DFT results

Task: estimate the r²SCAN result for sulvanite-type Cu$_{3}$TaS$_{4}$ (P$\bar{4}$3m, no. 215).
Answer: electronic contribution to the dielectric constant from r2SCAN 5.83

Q: What does r²SCAN give for hexagonal TaRe$_{4}$N$_{3}$ (P$\bar{6}$m2, no. 187)?
A: The incompressibility is 399 GPa.